Simulation summary

* Mg₅Ag₅Ga₂ (C2/m): r²SCAN Re ε_r at 633 nm wavelength -19, imaginary part of the dielectric function at 633 nm 22
* TaPtCu (Imm2): r²SCAN Re ε_r at 633 nm wavelength 2.2, imaginary part of the dielectric function at 633 nm 18
* Ti2RhPdAl2 (P-6m2): r²SCAN Re ε_r at 633 nm wavelength -6.5, imaginary part of the dielectric function at 633 nm 23
* Ag₂PbPdBr₈ (P2/m): r2SCAN+rVV10 Re ε_r at 633 nm wavelength 0.55, imaginary part of the dielectric function at 633 nm 5.3
* CaPd₄ZnSb₂ (R3̄m): r²SCAN Re ε_r at 633 nm wavelength -0.10, imaginary part of the dielectric function at 633 nm 18
* Ta₂Pd₉Au (P4/mmm): r²SCAN Re ε_r at 633 nm wavelength 6.2, imaginary part of the dielectric function at 633 nm 42
* CaNiIn₄ (Cmcm): r²SCAN Re ε_r at 633 nm wavelength -11, imaginary part of the dielectric function at 633 nm 23
* Ni₄Cu₅ (I4/mmm): r²SCAN Re ε_r at 633 nm wavelength -9.7, imaginary part of the dielectric function at 633 nm 17
* ScTlPo₂ (R3̄m): r2SCAN+rVV10 Re ε_r at 633 nm wavelength 18, imaginary part of the dielectric function at 633 nm 8.9
* ScRuGe (Pnma): r²SCAN Re ε_r at 633 nm wavelength 4.3, imaginary part of the dielectric function at 633 nm 19
* LaPt₄Al₆ (P6̄m2): r²SCAN Re ε_r at 633 nm wavelength -4.0, imaginary part of the dielectric function at 633 nm 14
* LaMoB3 (P21/m): r²SCAN Re ε_r at 633 nm wavelength -0.09, imaginary part of the dielectric function at 633 nm 19
* SrAg₂InSe₄ (I4̄2m): r2SCAN+rVV10 Re ε_r at 633 nm wavelength 8.5, imaginary part of the dielectric function at 633 nm 1.9
* La₅ScSe₆ (C2/m): r2SCAN+rVV10 Re ε_r at 633 nm wavelength -1.5, imaginary part of the dielectric function at 633 nm 2.5
* YPtCuGe₂ (I4̄m2): r²SCAN Re ε_r at 633 nm wavelength -0.53, imaginary part of the dielectric function at 633 nm 16
* Ti3TaC4 (Cmmm): r²SCAN Re ε_r at 633 nm wavelength 12, imaginary part of the dielectric function at 633 nm 12